First-principles data

amorphous phase of In-Ga-Zn-O with 5:1:3 cation stoichiometry, In atom (neighbours O at 2.06, 2.15, 2.18, 2.20 and 2.23 Å; nearest metal Zn at 2.95 Å; 3.83 Å from the defect) at interstitial H (charge +1; as a hydroxyl; nearest metals Zn at 2.3 Å, In at 2.6 Å, In at 2.7 Å, In at 2.8 Å and In at 2.9 Å) | r2SCAN ΔSCF (remark: not checked against measurements; a learned potential made the glass; without the cell's charged background, about 0.2 eV higher per unit of positive charge) | In 3d core-level binding energy shift relative to the In average in the defect-free film: -0.13 eV
SnF4(001) surface, reaction Sn(hfac)3* + F* + Hhfac(g) → Sn(hfac)4* + HF(g) at a top Sn atom (originally bonded to 6 F), lateral cell area of 1.65 nm² | ωB97M-V//r2SCAN+rVV10 (remark: not checked against measurements; a state may be metastable; crowded by its periodic images) | reaction energy of ligand uptake: 1.08 eV
a free-standing (001) film of 3 cation layers cut from brookite (Pbca) TiO2, indexed on a 9.2 × 5.4 × 5.1 Å cell, bare | r2SCAN+rVV10 (remark: the same calculation in HSE06 missed its lab check; it may have no barrier to the lower form; only metastable; the k-mesh can miss a band edge) | mean bulk-based ionization potential (IP) of the top and bottom surfaces: 7.45 eV
Ni3Al in Pm-3m, No. 221, interstitial boron, lowest-energy site, B coordinated by 6 Ni | r2SCAN meta-GGA (remark: run without spin, though r2SCAN would give the crystal moments) | nearest B–Ni separation: 1.88 Å | distance from B to the nearest ideal Ni lattice site: 1.76 Å
4H-SiC(0001), with one H on each top Si atom, etch step (*C)3SiH + CF3(g) → (*C)3Si• + CHF3(g) (CF3• taking H), 0.98 nm² cell | transition-state theory on r2SCAN+rVV10 (remark: this method missed its lab check on barriers; on the hexagonally stacked one of this polytype's two terraces; semilocal DFT tends to lower or remove radicals' barriers) | decadic logarithm of the barrier-crossing frequency per vacant site in s⁻¹ from the gas at 1 Torr and 25 °C: 3.5 | decadic logarithm of the barrier-crossing frequency per vacant site in s⁻¹ from the gas at 1 Torr and 250 °C: 3.1 | decadic logarithm of the barrier-crossing frequency per vacant site in s⁻¹ from the gas at 1 Torr and 600 °C: 3.1 | base-10 logarithm of the first-order rate constant in s⁻¹ for reaction of the adsorbed reactant at 25 °C: 11.4 | base-10 logarithm of the first-order rate constant in s⁻¹ for reaction of the adsorbed reactant at 250 °C: 11.8
an isolated pair of neutral Cr and Cs atoms, lowest electronic state found, relative to the separate atoms | scalar-relativistic CCSD(T) (remark: not checked against measurements; less sure, as one determinant describes the pair poorly) | interaction potential at an internuclear distance of 0.9 Å: 268.5 eV | interaction potential at an internuclear distance of 1.5 Å: 24.42 eV | interaction potential at an internuclear distance of 2.2 Å: 1.615 eV | interaction potential at an internuclear distance of 2.4 Å: 0.574 eV | interaction potential at an internuclear distance of 2.6 Å: -0.015 eV | interaction potential at an internuclear distance of 2.8 Å: -0.372 eV
the aqueous cleavage of the Si-O bond of Si(CH3)3-OSi(OH)3 (a cluster model of a silylated oxide or low-k film) by NH2OH (by its O), 3 further explicit waters, etchant at 1 mol/L, direct path with no adduct | ωB97M-V/SMD//B3LYP-D4 (remark: this method missed its lab check; a lower path may exist) | gas-phase electronic energy component of the Gibbs free energy of activation at 25 °C: 213.0 kJ mol⁻¹ | solvation contribution to the Gibbs free energy of activation (implicit solvent, 25 °C): -153.5 kJ mol⁻¹ | ΔZPE‡ at 25 °C: 8.2 kJ mol⁻¹ | ΔH_therm contribution to ΔG‡(25 °C): 2.1 kJ mol⁻¹ | entropic contribution (−TΔS‡) to the Gibbs free energy of activation at 25 °C: 47.6 kJ mol⁻¹
CoSi2, A step (close-packed, with a square microfacet) on the (111) surface, fluorite structure, unreconstructed, terrace ending in a whole Si-Co-Si layer, one layer high, from the vicinal (223) surface with terraces 15.2 Å wide, second lowest-energy edge termination in PBEsol at midway chemical potentials, whose least coordinated atom is Si with 5 neighbours, stoichiometric, for the Si atom with 9 neighbours within 2.76 Å | DFT (PBEsol) | outward displacement from the bulk position normal to the vicinal surface: -0.01 Å | mean bond-length relaxation (d − d_bulk)/d_bulk: -0.8 %